DFT results

Calculations on an In atom (with a share of the trapped electrons; neighbours O at 2.16, 2.23, 2.24, 2.31 and 2.34 Å; nearest metal In at 2.96 Å; 2.6 Å from the defect) at interstitial H (charge -1; as a hydroxyl; nearest metals Zn at 2.4 Å, Zn at 2.4 Å, In at 2.6 Å, In at 2.7 Å and In at 2.9 Å) in amorphous phase of In-Ga-Zn-O with 3:1:2 cation stoichiometry with LAK ΔSCF on r2SCAN geometries (remark: not checked against measurements; a learned potential made the glass; the structure isn't a minimum in HSE06; it may ionize in a larger cell; metals trap two of the electrons, and in HSE06 such forms are almost never as stable as charge +1; includes a lasting rearrangement of the glass; without the cell's charged background, about 0.2 eV higher per unit of positive charge) yield an In 3d XPS binding energy shift vs. the mean over In atoms in the defect-free film of -0.04 eV.